Simulation summary

compound	space group	case	functional	remark	result
Y$_2$O$_2$Se (yttrium oxyselenide)	I4/mmm	-	r²SCAN+rVV10	-	atomic volume 17 Å3/atom
YLiB$_{12}$	Fm-3m	-	r2SCAN	-	minimum principal-axis plasma energy ħω_p,min 1.61 eV; ω$_p$,mid/ω$_p$,max (principal values) 1; solar absorptivity of a planar surface 72 %; light transmittance τ$_v$ of a layer of thickness 10 nm under daylight illumination 59 %; −ε′/ε″ (633 nm) 0.00; 633 nm reflectivity 30 %
RhNb$_5$Ta$_6$	Immm	-	r2SCAN	-	spectral width of the hyperbolic region 0.00 eV; CIELAB chroma 5; L* colour parameter 81; a* 2; CIE 1976 colour parameter b* 4; minimum principal-axis plasma energy ħω_p,min 5.53 eV
chalcopyrite copper gallium sulfide	I-42d	-	HSE06	-	HSE06 BTE lattice thermal conductivity κ$_L$ in the best-conducting direction at 300 K 10.18 W m-1 K-1
MnLiCs$_2$O$_4$	Cmc2$_1$	-	Boltzmann equation in r²SCAN+U	without scattering by spins	r2SCAN+U Boltzmann-transport phonon thermal conductivity anisotropy factor (highest/lowest direction) at T = 300 K 2.04; lattice thermal conductivity along the least conductive direction at 300 K (BTE, r2SCAN+U) 0.71 W m-1 K-1; r2SCAN+U direction-averaged lattice thermal conductivity κ$_L$ at 300 K 1.05 W m-1 K-1
normal spinel magnesium indium oxide	-	-	r2SCAN	-	electronic contribution to the dielectric constant from r2SCAN 3.66
Be$_2$ZnTe$_3$	Cc	-	r2SCAN	-	electronic contribution to the dielectric constant from r2SCAN 7.23
In$_3$Na$_2$Ge	P3m1	-	r2SCAN	-	D$_{calc}$ 5.12 g/cm3; energy relative to competing phases 29 meV atom⁻¹; atomisation energy per atom 2.41 eV/atom; electronic DOS g(E$_F$) 0.28 per eV per atom
HgMg$_3$Te$_4$	I-42m	-	DD-r²SCANH with spin-orbit coupling	-	calculated VBM–CBM gap 2.5 eV
Cu2GeTeSe2	Cmc21	-	HSEsol	-	calculated VBM–CBM gap 0.8 eV
GaSr$_2$	Pnma	-	PBEsol	-	calculated VBM–CBM gap 0.0 eV
In2AlAsSe3	P1	temperature: 300	Boltzmann equation in r²SCAN+rVV10	-	BTE-calculated mean phonon thermal conductivity κ$_{ph}$ at 300 K using the r²SCAN functional 5.38 W m-1 K-1; lattice thermal conductivity along the least conductive direction at 300 K (BTE, r2SCAN) 4.88 W m-1 K-1; ratio of largest to smallest principal lattice thermal conductivity at 300 K from the phonon Boltzmann equation at the r²SCAN level 1.18; mean phonon Γ/ω (r2SCAN+vdW, 300 K) 1.0 %